Simulation summary

## bare tungsten(110), reaction Mo(CO)6 → Mo(CO)5* + CO* at a full inhibitor layer of benzotriazole (bound by benzotriazole → C6H5N3*; 2.0 per nm²), less one molecule per cell,, 1.48 nm² surface unit cell, gas-phase pressure of 10 Pa
transition-state theory on r2SCAN+rVV10 results
remark: not checked against measurements; an upper limit; other bonds change too; with estimated vibrations
log10 of the site-normalized net reaction rate in s⁻¹ at 150 °C, with competing channels neglected: 4.2
log10 of the site-normalized net reaction rate in s⁻¹ at 250 °C, with competing channels neglected: 4.2
log10 of the site-normalized net reaction rate in s⁻¹ at 350 °C, with competing channels neglected: 4.1

## amorphous SiO2 with 4.1×10¹⁴ OH/cm², reaction [C4H11O2Si]* + Ru(tmm)(CO)3 → [C4H11O2Si]Ru(tmm)(CO)2* + CO (Ru(tmm)(CO)3 = tricarbonyl(trimethylenemethane)ruthenium) at a full inhibitor layer of butyltrihydroxysilane (bound by Si(nBu)(OH)3 + H* → SiC4H11O2* + H2O; 2.8 per nm²), 1.45 nm² surface unit cell, gas-phase pressure of 10 Pa
transition-state theory on r2SCAN+rVV10 results
remark: not checked against measurements; an unconfirmed saddle; one patch of a glass that a learned potential made; the separated products may be too high; the slab has a lower form; with estimated vibrations
log10 of the site-normalized net reaction rate in s⁻¹ at 150 °C, with competing channels neglected: -14.5
log10 of the site-normalized net reaction rate in s⁻¹ at 250 °C, with competing channels neglected: -12.1
log10 of the site-normalized net reaction rate in s⁻¹ at 350 °C, with competing channels neglected: -10.4

## amorphous Al2O3 with 7.2×10¹⁴ OH/cm², reaction O-H* + Mo(MeCp)(CO)2(NO) → O-Mo(CO)2(NO)* + MeCpH (Mo(MeCp)(CO)2(NO) = dicarbonyl(methylcyclopentadienyl)(nitrosyl)molybdenum) at a full inhibitor layer of acetic acid (bound by AcOH + OH* → C2H3O2* + H2O; 5.4 per nm²), 1.11 nm² surface unit cell, gas-phase pressure of 10 Pa
transition-state theory on r2SCAN+rVV10 results
remark: not checked against measurements; one patch of a glass that a learned potential made; the reference layer relaxed to a lower form; the slab has a lower form; with estimated vibrations
log10 of the site-normalized net reaction rate in s⁻¹ at 150 °C, with competing channels neglected: -29.3
log10 of the site-normalized net reaction rate in s⁻¹ at 250 °C, with competing channels neglected: -24.2
log10 of the site-normalized net reaction rate in s⁻¹ at 350 °C, with competing channels neglected: -20.6

## amorphous HfO2 with 6.7×10¹⁴ OH/cm², reaction C5H7O2* + H* → Hacac at a full inhibitor layer of acetylacetone (enol) (bound by Hacac + OH* → C5H7O2* + H2O; 3.3 per nm²), 1.19 nm² supercell
transition-state theory on ωB97M-V//r2SCAN+rVV10 results
remark: r2SCAN+rVV10 missed its lab check on layers' densities and losses; one patch of a glass that a learned potential made; the loss may only thin the layer
log10 of the site-normalized net reaction rate in s⁻¹ at 150 °C, with competing channels neglected: -14.7
log10 of the site-normalized net reaction rate in s⁻¹ at 250 °C, with competing channels neglected: -8.2
log10 of the site-normalized net reaction rate in s⁻¹ at 350 °C, with competing channels neglected: -3.8
log10 of the site-normalized net reaction rate in s⁻¹ at 450 °C, with competing channels neglected: -0.6